With r2SCAN+D3(BJ), we obtain for BiSb3SeTe5 (Cm, no. 8) a Γ-point frequency of the computational cell's topmost phonon branch of 173.4 1/cm and an alloy formation enthalpy from the C2/m parent compounds Sb4SeTe5 and Bi4SeTe5 of 4.008 meV/atom.
Calculations on ordered K0.5Rb0.5F2 (Cmmm, no. 65) with DFT (PBEsol) yield a Γ-point frequency of the computational cell's topmost phonon branch of 427.6 1/cm.
With DFT (r2SCAN), we obtain for K3NaW2O8 (P-3m1, no. 164) a Γ-point frequency of the computational cell's topmost phonon branch of 957.8 1/cm.
Calculations on LaCuTe2 (P-421m) with SevenNet-l3i5 (machine-learned potential) yield a Γ-point frequency of the computational cell's topmost phonon branch of 157.2 1/cm.